Calculated properties

Q: What does rev-vdW-DF2 give for CHNH2 adsorbed on Mo(111)?
A: The shortest bond from adsorbate C to surface Mo is 2.21 Å, the shortest bond from adsorbate N to surface Mo is 2.22 Å, the C-H bond length within the adsorbate is 1.10 Å, the C-N bond length within the adsorbate is 1.48 Å and the N-H bond length within the adsorbate is 1.03 Å.